First-principles data

free-standing cubic (P-43m) ZrO2(111) slab with 5 cation layers, with 4 adsorbed H2O per face in a 45 Å² surface unit cell | PBEsol on r2SCAN+rVV10 geometries (remark: not checked against measurements) | energy of the uncleaved crystal above the bulk monoclinic phase (space group P21/c) 100.1 meV per cation
wurtzite GaN, Sb_Ga defect, charge +1, spin 1/2, about C3v symmetry, nucleus: Sb with 4 N at 2.07 to 2.12 Å, part of the defect, 2.12 Å from the atom with the most spin | DD-PBE0 on HSE06 geometries | CQ(¹²¹Sb) -11.8 MHz | atomic spin population (Voronoi partitioning) 0.193 electrons
amorphous Ga2O3, O atom (of a hydroxyl; neighbours Ga at 2.00 Å (which has 6 O), Ga at 2.00 Å (5 O), Ga at 2.32 Å (5 O); H at 1.006 Å; 1.01 Å from the defect) at interstitial H (charge +1; as a hydroxyl; nearest metals Ga at 2.4 Å, Ga at 2.5 Å, Ga at 2.6 Å, Ga at 2.6 Å and Ga at 2.7 Å), 1 eV broadening, energy scale calibrated to ZnO's measured peak | r2SCAN with a full core hole (remark: not checked against measurements; a learned potential made the glass) | absolute height of the 1st of 2 peaks in the oxygen K-edge absorption spectrum 0.86 Mb | maximum cross-section σ_max of O K-edge absorption peak 2 of 2 1.27 Mb
wurtzite ZnO [P63mc], Be on Zn's site, neutral, 1e20 defects/cm³, averaged over directions | PBEsol (partly with r2SCAN force constants) + T-matrix and Boltzmann transport (remark: the same calculation in r2SCAN missed its lab check) | κph at T = 200 K 58.7 W/m-K | κph at T = 400 K 27.3 W/m-K | κph at T = 600 K 17.0 W/m-K
tetragonal P42/nmc Hf0.5Zr0.5O2, fully relaxed, single Hf16Zr16O64 SQS | r²SCAN (remark: the same calculation in r2SCAN+rVV10 missed its lab check) | energy difference from the polar Pca2_1 phase, E − E(Pca2_1) 56.4 meV per formula unit
Pca2₁ ZrO2 with 6.25% Ca on cation sites, compensated by vacancies on 3.12% of O sites, no applied stress, one quasirandom Zr30Ca2O62 supercell, single-domain homogeneous reversal by way of the T phase (P4_2/nmc) | HSE06 on r2SCAN+rVV10 geometries (remark: not checked against measurements; the polar phase is strongly distorted; the tetragonal structure is distorted; the reversed state isn't stable) | barrier height to the tetragonal (t) phase 6.9 meV per formula unit
zinc-blende SiGe [F-43m], B on Ge's site next to interstitial H, an ordered alloy, charge 0, C3v symmetry, local vibrational mode: the 5th highest of 6, 2-fold degenerate, in a phonon gap | r²SCAN | largest single-atom fractional contribution to the mode kinetic energy among the 3 Si neighbors 2.08 Å away from the B of the defect 0.15 | mode KE fraction on one Si at 2.08 Å from defect B (2nd highest of 3 values) 0.15 | mode KE fraction on one Si at 2.08 Å from defect B (3rd highest of 3 values) 0.14 | proportion of the vibrational mode's kinetic energy localised on the boron of the defect 0.12 | modal KE fraction (nearby Ge, higher value of 2) 0.04 | modal KE fraction (nearby Ge, lower value of 2) 0.04
exit-channel complex of the gas-phase SiH2I2 + Al(CH3)3 → SiH2ICH3 + Al(CH3)2I ligand exchange, singlet state | ωB97M-V//ωB97X-D3(BJ) (remark: not checked against measurements) | ΔH(298 K) relative to separated reactants -130.2 kJ mol⁻¹
O-site H (H_O) in an amorphous InGaZnO4 model cooled at 3 K/ps, charge -1, H coordinated by Zn at 1.74 Å and In at 1.85 Å, nearest-neighbour O of H at 2.42 Å | r²SCAN (remark: a learned potential made the glass; this method's wavenumbers just missed their lab check) | ω_max of H (harmonic) 1431 cm^-1 | Bader atomic charge of H -0.43 e
the gas-phase dissociation AuI⁺ → Au + I⁺ | ωB97M-V//ωB97X-D3(BJ) (remark: not checked against measurements; includes a large, rough spin-orbit shift) | dissociation energy D_0 3.65 eV
ZrPt [Cmcm], r2SCAN structure, axes a < c < b | r2SCAN with spin–orbit coupling (remark: the lattice has imaginary phonons at 295 K in one or more functionals) | G/A (ballistic) across (001) 0.329 ×10¹⁵ S/m² | G/A (ballistic) across (100) 0.474 ×10¹⁵ S/m² | G/A (ballistic) across (010) 0.321 ×10¹⁵ S/m² | G/A (ballistic) across (110) 0.463 ×10¹⁵ S/m² | G/A (ballistic) across (101) 0.450 ×10¹⁵ S/m² | G/A (ballistic) across (011) 0.321 ×10¹⁵ S/m²
Cl-terminated Si(100)-(2×1) (one Cl per dimer atom), C atom (in CH3; bonded to 3 H, and to Si of the surface) of reacted AlMe2Cl (split into CH3AlCl2 (with Cl from the slab, with no bond to the surface) and CH3 (on Si)), adsorption density 0.85 nm⁻² | HSE06 ΔSCF on r2SCAN+rVV10 geometries (remark: its lab check passed, but had no case like this; other products may be lower) | C 1s XPS binding energy referred to the vacuum level of the surface before adsorption and calibrated to a single measured peak 289.50 eV
gas-phase dissociation Zr(OMe)3(SMe) → Zr(OMe)2(SMe) + OCH3 | PBE0-D3(BJ)//ωB97X-D3(BJ) (remark: not checked against measurements) | BDE at 0 K 4.71 eV
Ti at the Mo/TaN coincidence phase boundary, (110) plane of Mo against the Ta-terminated (0001) plane of WC-type TaN, area per solute 1.05 nm², supercell with 15:14 surface cells, rotation angle 0.4°, in-plane strains in TaN of 1.4% and -0.7% | RPBE (remark: the same calculation in r2SCAN missed its lab check; an idealized interface, with no sites tried inside the TaN) | change in Griffith work of interfacial separation per solute atom (Rice-Wang, negative if embrittling), solute on the TaN fracture surface 0.60 eV
gas-phase dissociation GaMe2(NH2) → GaMe2 + NH2 | ωB97M-V//ωB97X-D3(BJ) (remark: not checked against measurements) | BDE at 0 K 3.98 eV
interstitial O atom in the vicinity of the SiO2/Si3N4 interface, depth of 0.5 Å in amorphous Si3N4 from interface 1, 2 Si neighbor(s) in charge state +1, 2 Si neighbor(s) in charge state -2 | HISS (remark: one site in one model; the glass itself may hold the carrier; the same calculation in HSE06 missed its lab check) | (+1/0) charge transition level above the VBM of amorphous Si3N4 0.67 eV
polar orthorhombic (Pca2_1) HfO2, Ca on 3.12% of cation sites, compensating O vacancies on 1.56% of O sites, uncompensated O vacancies on 1.56% of O sites, no applied stress, one quasirandom Hf31CaO62 supercell, single-domain homogeneous reversal by way of the T phase (P4_2/nmc) | HSE06 on r2SCAN+rVV10 geometries (remark: not checked against measurements) | switching barrier Eb 67.3 meV per formula unit
trigonal Cu2Al3 [P-3m1] | r2SCAN + Boltzmann transport (remark: this method missed its lab check) | ρph along the a axis at 673 K 15.3 μΩ-cm | phonon-limited electrical resistivity along c at 673 K 18.9 μΩ-cm | orientationally averaged phonon-limited resistivity at 673 K 16.4 μΩ-cm
clean α-Al2O3(0001), Cl atom (bonded to B) of intact adsorbed BCl3, adsorption density 0.73 nm⁻² | r2SCAN ΔSCF on r2SCAN+rVV10 geometries (remark: its lab check passed, but had no case like this; at best metastable, as a reacted form is lower; a bond of the surface opens) | Cl 2p3/2 XPS binding energy referred to the vacuum level of the surface before adsorption and calibrated to a single measured peak 205.05 eV
tetragonal P42/nmc ZrO2 with Er substituting 6.25% of the cation sites and charge-compensating vacancies on 1.56% of the O sites, fully relaxed, single Zr30Er2O63 SQS | LDA (remark: not checked against measurements) | average high-frequency dielectric constant ε∞ 5.52
the reaction Cu(Me-amd)* + O* → Cu* + CH3NC(CH3)(O)NCH3* on Cu(111), Me-amd: N,N'-dimethylacetamidinate | harmonic transition-state theory on RPBE//rev-vdW-DF2 (remark: no saddle was found on the path) | log10 k_fwd (s⁻¹ per site, unit coverages) at 200 °C -5.6 | log10 k_fwd (s⁻¹ per site, unit coverages) at 300 °C -2.4 | log10 k_fwd (s⁻¹ per site, unit coverages) at 400 °C -0.1 | log10 of the site-normalized backward rate constant in s⁻¹ at unit coverages, 300 °C 10.3
a-SiO2 (4.1 OH/nm²), reaction [C7H17NO2Si]H* + HfCl4 → [C7H17NO2Si]HfCl3* + HCl at a full inhibitor layer of (3-aminopropyl)triethoxysilane (bound by APTES + H* → SiC7H18NO2* + C2H6O; 1.4 per nm²), 1.45 nm² surface unit cell, gas-phase pressure of 10 Pa | transition-state theory on r2SCAN+rVV10 (remark: not checked against measurements; from a constrained structure, not a true saddle; one patch of a glass that a learned potential made; the products lie above the transition state; the slab has a lower form; with estimated vibrations) | log10 of the prefactor of the reaction from the adsorbed state in s⁻¹ at 250 °C 13.1 | lg(k/s⁻¹) for the reaction starting from the adsorbed state, 250 °C 2.3
substitutional Cu on the Sc site at the Σ5 (310)[001] symmetric tilt grain boundary in L1₂-ordered Al3Sc, 1.06 nm² per solute atom | r²SCAN (remark: not checked against measurements; the solute relaxes over 1 Å off that site) | impurity segregation energy at the most favourable site with respect to a substitutional lattice site in bulk Al3Sc (negative = exothermic) -1.01 eV
the gas-phase protolysis SiHCl3 + H2O2 → SiHCl2OOH + HCl | ωB97M-V//ωB97X-D3(BJ) | molar reaction enthalpy ΔrH at T = 298 K -5.2 kJ mol⁻¹ | reaction free energy ΔG at 100 °C and 1 bar -2.2 kJ mol⁻¹ | reaction free energy ΔG at 200 °C and 1 bar -1.5 kJ mol⁻¹ | reaction free energy ΔG at 300 °C and 1 bar -1.0 kJ mol⁻¹ | reaction free energy ΔG at 400 °C and 1 bar -0.6 kJ mol⁻¹
a-Ga-Zn-O (Ga:Zn = 1:1) containing an H_i defect, number of atoms: 162, sample index: 5 | HISS (remark: a learned potential made the glass; not checked against measurements) | thermodynamic transition level (+1/-1) below EC (most favorable site per charge state, only hydride configurations at q = -1) 0.14 eV | EC − ε(+1/-1) with each charge state at its lowest-energy site 0.25 eV
free-standing Hf0.5Zr0.5O2 slab (parent phase: tetragonal P42/nmc, orientation: (112), cation layers: 6), orientation given in the axes of a 3.6 × 3.6 × 5.2 Å cell, Hf planes alternating with Zr planes, both faces clean | r2SCAN on r2SCAN+rVV10 geometries (remark: not checked against measurements; the film left that phase as it relaxed, and what it became depends on the search) | surface excess energy per unit area relative to the parent crystal, averaged over both sides 1.558 J/m² | total energy relative to the bulk m-phase (P21/c) 708.6 meV per cation | magnitude of the vacuum potential step across the slab 0.00 eV
β-Si3N4(0001) with 6.0 × 10¹⁴ cm⁻² OH and 6.0 × 10¹⁴ cm⁻² NH, reaction O-H* + HfCp(NMe2)3 → O-Hf(C5H5)(NMe2)2* + HNMe2 (HfCp(NMe2)3 = (cyclopentadienyl)tris(dimethylamido)hafnium), 1.50 nm² surface unit cell, gas-phase pressure of 10 Pa | transition-state theory on HSE06-D3(BJ)//r2SCAN+rVV10 (remark: r2SCAN+rVV10 missed its lab check on sticking probabilities; an upper limit; no saddle was found; the slab has a lower form) | log10 of the net rate per site in s⁻¹ at 150 °C, for this reaction in the absence of competing ones 4.1 | log10 of the net rate per site in s⁻¹ at 250 °C, for this reaction in the absence of competing ones 4.1 | log10 of the net rate per site in s⁻¹ at 350 °C, for this reaction in the absence of competing ones 4.0 | log10 of the net rate per site in s⁻¹ at 450 °C, for this reaction in the absence of competing ones 4.0
hydroxylated anatase TiO2 (001) (4.7 terminal OH nm⁻²) loaded with 3.1 HCl nm⁻², 1.28 nm² surface cell | RPBE//r2SCAN+rVV10 | E_vac(modified) − E_vac(unmodified), each relative to the potential deep in the slab 0.22 eV
I adsorbed on clean Al(110), coverage 4.4 nm⁻², removal of one surface atom as Al(g), 0.90 nm² surface cell | r2SCAN+rVV10 (remark: not checked against measurements; an upper bound) | ΔE_removal at the most favorable site found, with any ligands drawn from the surface 4.00 eV
cubic Co [Fm-3m], freestanding (111) thin film (t = 0.4 nm), at 300 K, for charge transport in the [1-21] direction in a slab of 2 atomic planes | r2SCAN on rescaled PBEsol geometries (remark: not checked against measurements) | ballistic conductance divided by width (Gb/W) 5.48 G₀/nm | ballistic conductance per unit area 1.05 ×10¹⁵ S/m² | per-area ballistic conductance ratio (G/A)/(G/A)_bulk 0.826 | conductivity relative to bulk at the same constant relaxation time 0.864 | relative contribution of the majority spin channel to the total ballistic conductance 54 %
NbN/o-Hf0.5Zr0.5O2/NbN stack in short circuit ((001)-oriented Pca2_1 film, N-terminated (111) electrodes), 8 cation planes thick, ordered alloy, rock-salt NbN strained to fit the film, abrupt single-domain model, polarization counted from cubic fluorite, planes counted from the interface that the polarization points away from | r2SCAN+rVV10 (remark: not checked against measurements; an electrode reconstructed) | Fermi-level density of states of cation layer 7 0.0013 per eV per cation | Fermi-level density of states of cation layer 8 0.029 per eV per cation
bare TiN(100) versus amorphous Al2O3 with 7.2 OH per nm², initial uptake of dicarbonyl(methylcyclopentadienyl)(nitrosyl)molybdenum after the inhibitor bis(dimethylamino)dimethylsilane (100 Pa; a full layer wherever it stays), precursor gas at 10 Pa | transition-state theory on r2SCAN+rVV10 (no better than guessing on published processes) (remark: this method missed its lab check on sticking probabilities; first steps on ideal surfaces, not a film's selectivity; one patch of a glass that a learned potential made; the limits are for a further step that takes 1 s or no time; the slab has a lower form; this approach missed its lab check on selectivity; uptake on TiN(100) is rough) | lower bound on log₁₀(r_TiN(100)/r_Al2O3) at 150 °C 21.5 | upper limit of the common logarithm of the ratio of the uptake rate on the (100) surface of TiN to that on Al2O3 at 150 °C 23.6